First-principles data

Formula & Method & Result \\
\hline
NiI on δ-Ni₂Si(100), Ni-terminated, in the b < a < c axis setting & rev-vdW-DF2 & shortest bond from adsorbate Ni to surface Si 2.26 Å; shortest bond from adsorbate Ni to surface Ni 2.49 Å; shortest bond from adsorbate I to surface Ni 2.66 Å; Ni-I bond length within the adsorbate 2.54 Å \\
Ni(CO) adsorbed on the (111) facet of NiSi₂ with Si as the terminating layer & rev-vdW-DF2 & shortest bond from adsorbate Ni to surface Si 2.33 Å; shortest bond from adsorbate Ni to surface Ni 2.65 Å; Ni-C bond length within the adsorbate 1.78 Å; C-O bond length within the adsorbate 1.15 Å \\